DFT results

Crystal; Symmetry; Theory; Shear modulus G [GPa]; Young's modulus E [GPa]; measured
triclinic Fe2Cr3O12; P-1, triclinic; r²SCAN+U+rVV10; 33; 81; -
rhombohedral Ni3RhSe8; R-3, rhombohedral; DFT-r2SCAN; 54; 131; -
NaBiTe2; Fd-3m; DFT-r2SCAN; 19; 47; -
orthorhombic CaCu2O3; Pmmn, orthorhombic; r²SCAN+U; 34; 86; -
LiZr4Zn7; P2/m; DFT-r2SCAN; 63; 157; -
orthorhombic HfTa2O7; Pnna, orthorhombic; DFT-r2SCAN; 72; 187; -
monoclinic Li3SrCaPN4; P2_1, monoclinic; DFT-r2SCAN; 56; 134; -
orthorhombic LuHf2Pt3Sn2Bi; Imm2, orthorhombic; DFT-r2SCAN; 63; 163; -
rhombohedral MoO3 (molybdenum(VI) oxide); R3, rhombohedral; r²SCAN+U; 22; 59; -
trigonal LiTa6Nb12C15S6; P-31m, trigonal; DFT-r2SCAN; 86; 209; -
tetragonal Pb2ZrTiO6 (PZT 50/50); P4mm, tetragonal; DFT-r2SCAN; 47; 123; PbZr0.5Ti0.5O3 (alloy): shear modulus = 30 GPa (ceramic, sample possibly porous)
tetragonal Hf2GeSiO8; I-4, tetragonal; DFT-r2SCAN; 108; 284; -
trigonal EuHgSn2P2; P-3m1, trigonal; r²SCAN+rVV10; 21; 53; -
hexagonal Ba3Pt2ZnSi3; P-62m, hexagonal; DFT-r2SCAN; 18; 50; -
L12 Pt3Ga; Pm-3m; DFT-r2SCAN; 87; 234; -
tetragonal Ti3C2N; P4/nmm, tetragonal; DFT-r2SCAN; 208; 498; -
monoclinic Cs7Ca2H11; C2/m, monoclinic; r²SCAN+rVV10; 8; 21; -
triclinic CeHf3O8; P-1, triclinic; DFT-r2SCAN; 68; 173; -
Re2B; Fddd; DFT (LDA); 142; 383; -
cubic OsSi (osmium monosilicide); Pm-3m, cubic; DFT-r2SCAN; 142; 372; -
monoclinic Eu2Mo3O12 (europium molybdate); C2/c, monoclinic; r²SCAN+U; 22; 60; -
orthorhombic CsGdF4; Cmcm, orthorhombic; DFT-r2SCAN; 13; 33; -
tetragonal CsMgBi; P4/nmm, tetragonal; r²SCAN+rVV10; 11; 28; -
tetragonal K5Cu10Mg2Sb4Se2F7; I4/mmm, tetragonal; DFT-r2SCAN; 31; 80; -